Calculated properties

Formula & Symmetry & System & Theory & Remark & Result \\
\hline
Ge5Si3 & #156 & neutral Ge monovacancy (VGe) (site 5 of 5), 32-atom cell, Si-rich & MACE-MPA-0 (machine-learned potential) & - & E_f 2.62 eV \\
HfCeN2 & #123 & (110) facet, 9.5 Å film & DFT-PBE & doubtful: it includes the strain energy of another functional's geometry & surface formation energy 0.76 J/m2 \\
Hf3CN2 & #164 & neutral C-on-N antisite (CN), under +0.8% of biaxial strain in the (0001) plane ({111} on the underlying cubic axes), 24-atom cell & DFT-PBEsol & - & DOS near E_F (about ±0.4 eV) 0.256 states/eV per atom \\
Ge8S4TeSe3 & #8 & - & rev-vdW-DF2 & - & average distance between Se and its 3 nearest neighbours 2.602 Å; average distance between Te and its 3 nearest neighbours 2.756 Å \\
BeSiP2 & #160 & (11-20) facet, 10.8 Å film & r²SCAN+D3(BJ) & doubtful: it includes the strain energy of another functional's geometry & surface formation energy 1.22 J/m2 \\
Pb4SeS3 & #221 & neutral Se monovacancy (VSe), 32-atom cell, from the pure elements & PET-OMat-S (machine-learned potential) & - & E_f 2.01 eV \\
CoFeTe2 & - & Cu-for-Fe substitution (CuFe) in a sheet, under +0.75% of biaxial strain in its plane, 11.1% Cu & DFT-PBEsol & doubtful: the cells may be in different spin or electronic states, so their differences needn't come from the stated change & DOS near E_F (about ±0.4 eV) 0.975 states/eV per atom; spin polarisation in the vicinity of the Fermi level 9.58 %; total magnetic moment per cell 4.09 Bohr magnetons; largest atomic spin magnetic moment 1.671 Bohr magnetons \\
NiSbSe4 & #10 & neutral Sb-on-Ni antisite (SbNi), 24-atom cell, from the pure elements & PET-OMat-S (machine-learned potential) & doubtful: it relaxed to a cell whose proportions differ from the given one's by over 8% & E_f 0.58 eV \\